Task: estimate the DFT (PBEsol) result for the (11$\bar{2}$0) Co$_{2}$Ru$_{5}$ surface (R$\bar{3}$m) (6.6 Å thick film).
Answer: magnetization M 0.44 μB/atom

Q: What does revTPSS give for the (111) Br$_{6}$Rb$_{2}$Re surface (Fm$\bar{3}$m) (12.1 Å thick film) (remark: not the ground state)?
A: The magnetization M is 0.33 μB/atom.

Task: estimate the DFT (PBEsol) result for a (010) film of Co$_{6}$TaTi$_{5}$ (~12 Å thick ({110} of the parent cubic lattice)).
Answer: magnetization M 0.20 μB/atom

Task: estimate the HSE06 hybrid DFT result for the (101) Ga$_{4}$Mn$_{2}$Y surface (I4/mmm) (12.1 Å thick film).
Answer: magnetization M 1.07 μB/atom

Q: What does DFT (PBEsol) give for the (010) N$_{5}$TiVZr$_{3}$ surface (Imm2) (8.9 Å thick film) (remark: not the ground state; doubtful)?
A: The magnetization M is 0.02 μB/atom.

Q: What does DFT (PBEsol) give for the (110) surface of MnPd3Ga2 (P4/mmm) (6.6 Å film)?
A: The magnetization M is 0.75 μB/atom.

Q: What does r²SCAN+rVV10 give for the (110) FeMn$_{2}$Ni$_{2}$Pd surface (P4mm) (5.8 Å thick film)?
A: The magnetization M is 2.21 μB/atom.

Task: estimate the r2SCAN meta-GGA result for the (10$\bar{1}$0) Mn$_{4}$NbZr surface (P$\bar{3}$m1) (4.2 Å thick film).
Answer: magnetization M 2.17 μB/atom

Task: estimate the HISS result for Ag2PbMnCl6 (R-3).
Answer: magnetization M 0.50 μB/atom

Q: What does HSE06 hybrid DFT give for the (001) Ga$_{12}$Mn surface (Im$\bar{3}$) (11.2 Å thick film)?
A: The magnetization M is 0.25 μB/atom.

Q: What does HSEsol give for the (100) GeMnNi$_{4}$ surface (C2/m) (3.7 Å thick film)?
A: The magnetization M is 1.10 μB/atom.

Q: What does r2SCAN meta-GGA give for the (010) surface of Co4PdNi3 (C2/m) (3.8 Å film)?
A: The magnetization M is 1.38 μB/atom.

Task: estimate the DFT (PBEsol) result for the (100) Co$_{3}$Ni$_{2}$Pt surface (C2/m) (11.4 Å thick film).
Answer: magnetization M 1.17 μB/atom

Q: What does DFT-LDA give for PoTb (Fm$\bar{3}$m)?
A: The magnetization M is 3.27 μB/atom.

Task: estimate the DFT (PBEsol) result for Co$_{3}$Cr$_{2}$Ni$_{3}$S$_{8}$ (F222).
Answer: magnetization M 0.21 μB/atom

Task: estimate the DFT-LDA result for the (11$\bar{2}$0) AlCrF$_{6}$ surface (R$\bar{3}$) (5.0 Å thick film).
Answer: magnetization M 0.38 μB/atom

Task: estimate the rMS-RPBEl result for the (10$\bar{1}$1) FeRh$_{4}$Si$_{2}$ surface (R$\bar{3}$m) (3.5 Å thick film).
Answer: magnetization M 0.69 μB/atom

Q: What does DFT (PBEsol) give for the (10$\bar{1}$0) GdLa$_{2}$O$_{3}$ surface (P$\bar{3}$m1) (6.1 Å thick film)?
A: The magnetization M is 1.18 μB/atom.

Task: estimate the HSE06 hybrid DFT result for the (100) B$_{2}$CRh$_{2}$Tb surface (I4/mmm) (3.8 Å thick film).
Answer: magnetization M 1.00 μB/atom

Q: What does HSE06 hybrid DFT give for the (010) sodium nickel oxide surface (P2$_{1}$/c) (6.0 Å thick film)?
A: The magnetization M is 0.25 μB/atom.

Task: estimate the r²SCAN+SOC result for CoFe$_{2}$Ni$_{3}$ (P$\bar{3}$m1).
Answer: magnetization M 1.55 μB/atom

Task: estimate the r2SCAN meta-GGA result for the (110) FePdPt$_{4}$ surface (P4/mmm) (7.7 Å thick film).
Answer: magnetization M 0.77 μB/atom

Q: What does r²SCAN+rVV10 give for TiFeCoSn (F-43m) (remark: doubtful)?
A: The magnetization M is 0.43 μB/atom.

Task: estimate the DFT (PBEsol) result for the (10-11) surface of Ti6Co7 (R-3m) (12.1 Å film).
Answer: magnetization M 0.03 μB/atom